Q: What does DFT (r2SCAN) give for Ga_{In} (site 3 of 4) in ScIn₄AlN₆ (space group P3m1, trigonal) (1 out of 16)?
A: The length of lattice vector a is 3.448 Å, the c-axis length is 16.70 Å, the average nearest-neighbor distance at the 4-coordinate dopant site is 1.977 Å and the atomic volume change ΔΩ/Ω_0 is -1.328 %.

Task: estimate the DFT (r2SCAN) result for the (100) Fe₂Co₅Si surface (space group Pbam, orthorhombic) (t_film = 9.6 Å).
Answer: mean density of states in a window of roughly ±0.2 eV centred on E_F 0.481 states/eV per atom, spin polarization near the Fermi level -27.47 % and maximum local spin moment 3.238 μB

Q: What does hybrid DFT (HSE06) give for Va_{Cu}[0] (site 2 of 2) in H₂Cu₃O₂F₄ (space group P2₁/c, monoclinic) (44 atoms per supercell, pure elements as reference) (remark: not the ground state; doubtful: it includes the strain energy of another functional's geometry)?
A: The E_form is 5.23 eV.

Task: estimate the DFT (PBEsol) result for Va_{Mg}[0] (site 1 of 4) in Mg₇NiO₈ (space group P4/mmm, tetragonal) (32 atoms per supercell, pure elements as reference) (remark: doubtful).
Answer: E_form 6.49 eV

Task: estimate the hybrid DFT (HSE06) result for the (101̄0) Sc₃GaO surface (space group P6₃/mmc, hexagonal) (t_film = 21.0 Å).
Answer: vacuum work function 3.95 eV

Q: What does r2SCAN+SOC give for Ag₈Al (space group I4/mmm, tetragonal)?
A: The mean density of states in a window of roughly ±0.2 eV centred on E_F is 0.264 states/eV per atom.

Q: What does DFT (r2SCAN) give for Si_{Pt}[0] (site 2 of 3) in Ca₂MgPt₄Si₃ (space group P4̄m2, tetragonal) (30-atom simulation cell)?
A: The mean density of states in a window of roughly ±0.4 eV centred on E_F is 0.440 states/eV per atom.

Q: What does DFT (LDA) give for the (100) Rb₂NbO₃F surface (space group I4mm, tetragonal) (t_film = 8.0 Å)?
A: The ionisation energy is 4.42 eV.

Q: What does HSE06+D3(BJ) give for Mo₃WReS₉Te (space group Cm, monoclinic)?
A: The enthalpy of formation is -0.85 eV per atom.

Task: estimate the DFT (r2SCAN) result for TiTa₂NbC₄ (space group P4/mmm, tetragonal).
Answer: length of lattice vector a 3.142 Å, c-axis length 8.854 Å, density 10.46 g/cm3, average nearest-neighbour interatomic distance 2.184 Å and minimum distance between any two atoms 2.168 Å

Q: What does DFT (PBEsol) give for As substituting for Ge (site 2 of 2) in Y2Ge (space group P31m) (1 in 9)?
A: The mean density of states in a window of roughly ±0.4 eV centred on E_F is 1.238 states/eV per atom.

Q: What does DFT (r2SCAN) give for the (101̄0) LaScPt₂Ge₂ surface (space group P3̄m1, trigonal) (t_film = 3.8 Å)?
A: The mean density of states in a window of roughly ±0.2 eV centred on E_F is 1.097 states/eV per atom.